Computed values

HSE06@PBE predicts that GaAlB2N4 (Cm) ((100) plane strained biaxially by -3%) has a computed smallest direct gap of 5.411 eV.

Experimentally, SiC (cubic, F-43m) has a smallest direct gap of 6.0 eV (300 K). HSEsol gives SiC (P3m1) a computed smallest direct gap of 3.839 eV.

GW (G₀W₀@PBE) predicts that InGaAlN3 (P3m1) (+2.4% uniaxial strain along [0001]) has a computed smallest direct gap of 1.452 eV.

HSE06@PBE predicts that orthorhombic SiS2 (Ibam) ((001) plane strained biaxially by +2.4%) has a computed smallest direct gap of 4.187 eV.